Simulation summary

La2NpO6 (C2/m) was studied in HSE06, where its E_f equals -3.33 eV/atom.
The (110) surface of TiSn2O4 (P42/mbc) was studied in r²SCAN, where its IP equals 4.96 eV.
Within r²SCAN, Sr2Ti3O8 (C2/m) is found to have a static relative permittivity εr screening a point charge of 53.5.
Within DD-r2SCANH with spin-orbit coupling, Cu2Ga2TeSe3 (C2, #5) is found to have a difference between the lowest direct and fundamental band gaps (E_dir − Eg) in DD-r2SCANH of 0.00 eV.
Within r²SCAN, La-123 (La-123) is found to have a bulk modulus of 125 GPa.
Within HSE06, Gd3AlO6 (Cmc21, #36) is found to have a computed energy gap of 5.84 eV.
ZnMnSi2O6 (C2/c, #15) was studied in r2SCAN+U, where its formation energy of a surface O vacancy equals 4.99 eV.
Ga2GeTe (I-42d, #122) was studied in PBEsol, where its ρ equals 5.37 g/cc and its signed distance to the hull of all other phases (positive above) equals -1 meV per atom.
Within r²SCAN, CrFeSb4 (P2/m) is found to have a magnetic moment of 0.00 μB/atom.
Within r²SCAN, CuIn5Te8 (C2, #5) is found to have a bulk modulus of 27 GPa.
y-yttrium disilicate was studied in r²SCAN, where its formation energy of a surface O vacancy equals 5.72 eV.
Within r2SCAN+rVV10, half-Heusler ScPdBi is found to have an E_f of -0.91 eV/atom.